F substituting for O in a sheet of SnO (12.5% F) was studied in DFT-PBEsol, where its thickness between the outermost atoms equals 2.452 Å, its average nearest-neighbor distance at the 4-coordinate dopant site equals 2.381 Å and its relative change in area per atom equals -0.382 %. A neutral Ge vacancy in a sheet of GeBiSbTe4 (28-atom cell) was studied in DFT-PBEsol, where its thickness between the outermost atoms equals 10.90 Å, its mean radial displacement of the defect's first coordination shell (positive outward) equals -0.250 Å and its greatest distance moved by any host atom equals 0.264 Å.